Computed values

formula & symmetry & theory & remark & result \\
\hline
PrMgCo4 & F-43m & r2SCAN & 4f moments left out & maximum on-site magnetic moment 1.72 Bohr magnetons; magnetisation μ$_{0M}$ 0.72 T; magnitude of the spin polarization at the Fermi level 65 %; energy change from FM to the most stable non-FM ordering 37 meV per magnetic atom \\
Li$_3$CuO$_2$ & P4$_2$/mcm & r2SCANh & - & calculated smallest direct gap 3.12 eV; density ρ 3.52 g/cm3; signed distance to the hull of all other phases (positive above) 33 meV/atom \\